Co2 Fe1 Ni9 in P4/mmm, #123, at p = 4 GPa by WC => DOS within ~0.4 eV of EF 1.222 states/eV per atom, spin polarization near the Fermi level -70.58 %, largest local spin magnetic moment μ_spin 2.857 μ_B
Ba1 Zn2 in C2/c, #15 by WC => DOS within ~0.4 eV of EF 0.675 states/eV per atom
Fe3CuPtNi7 in Pmmm by HSE06 => DOS within ~0.4 eV of EF 0.263 states/eV per atom, spin polarization near the Fermi level -28.38 %, largest local spin magnetic moment μ_spin 3.580 μ_B
Ag2 Ge1 S3 in Imm2, #44 by rVV10 => DOS within ~0.4 eV of EF 0.133 states/eV per atom
PtNi15 in P-6m2 by LDA => DOS within ~0.4 eV of EF 1.794 states/eV per atom, spin polarization near the Fermi level -54.37 %, largest local spin magnetic moment μ_spin 0.606 μ_B
Lu6 Se5 in C2/m, #12 by SOGGA => DOS within ~0.4 eV of EF 0.550 states/eV per atom
CuS2C2O6Cl6 in P-1 by r²SCAN+D3(BJ) => DOS within ~0.4 eV of EF 0.246 states/eV per atom
Ga5 Ru6 Sn1 in Cmmm, #65 by PBEsol => DOS within ~0.4 eV of EF 0.759 states/eV per atom
Sc3Hf3MnTeSe in P-6, no spin by BEEF-vdW => DOS within ~0.4 eV of EF 0.989 states/eV per atom
TiSn3S7Te in P3m1 by HSE06 => DOS within ~0.4 eV of EF 0.183 states/eV per atom
Mo4 Nb1 V1 in P21/m, #11, (001)-plane biaxial strain: -1.2% by PBEsol => DOS within ~0.4 eV of EF 0.546 states/eV per atom, elastic strain energy 5.585 meV per atom, average in-plane stress (tensile positive) -4.912 GPa
In1 Sb1 in Pmna, #53 by v2-sregTM => DOS within ~0.4 eV of EF 0.523 states/eV per atom
Al5 Co6 Ta1 in Cmmm, #65 by PBEsol => DOS within ~0.4 eV of EF 0.569 states/eV per atom, spin polarization near the Fermi level 20.99 %, largest local spin magnetic moment μ_spin 0.410 μ_B
Hf1 Ta1 Y2 Zn12 in P-6m2, #187 by PBEsol => DOS within ~0.4 eV of EF 0.409 states/eV per atom
Ta8Ru3Zn in P4/mmm by HSE06 => DOS within ~0.4 eV of EF 0.573 states/eV per atom, Voigt–Reuss–Hill shear modulus 79.06 GPa, VRH-averaged elastic modulus E 213.4 GPa, stiffness matrix element C11 311.9 GPa, stiffness matrix element C12 259.1 GPa, stiffness matrix element C13 166.9 GPa
Mg1 Ni1 Pt2 in P4/mmm, #123, FM state by mBEEF => DOS within ~0.4 eV of EF 0.597 states/eV per atom, spin polarization near the Fermi level -35.73 %, largest local spin magnetic moment μ_spin 0.919 μ_B